Formula & Case & Theory & Remark & Result \\
\hline
oxygen vacancy with H added, close to the interface between Al$_2$O$_3$ and As-terminated GaAs(001) & a-Al$_2$O$_3$ region, 1.8 Å from interface 1 (top face of As-terminated GaAs(001) facing Al$_2$O$_3$) & TASK & one site in one model; a metastable level in HSE06; its depth differs with its charge; the same calculation in HSE06 missed its lab check & transition level above valence band of GaAs (+1/0) 0.98 eV \\
Ga vacancy near the HfO$_2$/GaAs(110) interface & interface 2 (HfO$_2$ at the lower (110) face of GaAs), 1.1 Å into GaAs, bonded to 3 As + 1 O & TASK & one site in one model; a metastable level in HSE06; includes a wider rearrangement of the stack; not converged with the cell's size; the same calculation in HSE06 missed its lab check & transition level above valence band of GaAs (-2/-3) 0.15 eV \\
interstitial H near the pseudomorphic In$_{0.5}$Ga$_{0.5}$P/GaAs(001) interface & d = 5.3 Å from interface 1 into In$_{0.5}$Ga$_{0.5}$P, 1 P bond(s) for q = +1, 1 Ga bond(s) for q = -1 & HISS & one site in one model; a metastable level in HSE06; its depth differs with its charge; the same calculation in HSE06 missed its lab check & transition level above valence band of GaAs (+1/0) 1.48 eV; transition level above valence band of GaAs (0/-1) 0.69 eV \\